First-principles data

compound & space group & case & functional & calculated electronic band gap [eV] & expt. \\
\hline
NbAsSe & Immm & - & TM & 0.00 & - \\
orthorhombic NbNiSi & Pnma, #62 & - & HISS & 0.00 & - \\
Fr2PtI6 & - & (111)-oriented film, ≈13-Å-thick layer with the outermost Fr substituted by Cs, indices in the ordered crystal's lattice basis & HSE12 & 1.83 & - \\
orthorhombic PbClBr(1 1 0) surface & Pnma, #62 & 7.8 Å slab & HSE06 & 4.26 & - \\
rhombohedral Ba2CaBiO6 & R-3, #148 & - & HISS & 0.00 & - \\
orthorhombic Y2BiSbO8(0 1 0) surface & Cmmm, #65 & 7.2 Å slab & HSE06 & 2.41 & - \\
monoclinic CaMg3Zn(0 1 0) surface & P21/m, #11 & 4.3 Å slab & r2SCAN & 0.00 & - \\
monoclinic K2AuI5 & C2/m, #12 & - & PBEsol & 0.52 & - \\
hexagonal YZrB4(11-20) surface & P6/mmm, #191 & 6.4 Å slab & r2SCAN & 0.00 & - \\
Cd2Hg2STe3 & R3m & (11-20) surface, 4.5 Å film & HSE06 & 2.30 & - \\
SiTe & C2 & - & vdW-DF-cx & 0.23 & SiTe (amorphous): optical gap = 1.24 eV (mobility edge to mobility edge transition, pump-probe reflectivity) \\
orthorhombic Ge3Si & Pmc21, #26 & - & HSE06 & 0.68 & - \\